{"formula": "second transition state in the aqueous cleavage of the Si-O bond of Si(CH=CH2)(CH3)2-OSiH3 (a cluster model of a silylated oxide or low-k film) by F⁻", "case": "3 further explicit waters, etchant at 1 mol/L, associative path; at this point: Si-O breaks", "xc": "B3LYP-D4/C-PCM", "d(Si–O) for the bond to the leaving group [angstrom]": 2.328, "absolute value of the imaginary frequency [cm^-1]": 104}
{"formula": "first transition state in the aqueous cleavage of the Si-O bond of Si(OSiH3)2(OH)-OH (a cluster model of SiO2) by two HF", "case": "3 further explicit waters, etchant at 1 mol/L, its parts already together, associative path; at this point: Si-F forms and H transfer", "xc": "B3LYP-D4/C-PCM", "d(Si–O) for the bond to the leaving group [angstrom]": 1.646, "absolute value of the imaginary frequency [cm^-1]": 132, "incipient Si–F bond length [angstrom]": 2.136, "angle between the forming bond and the leaving-group bond [°]": 83}